HSE gives CaN₆Sc₂Zr₃ [C2/m, no. 12] a calculated bandgap of 0.00 eV.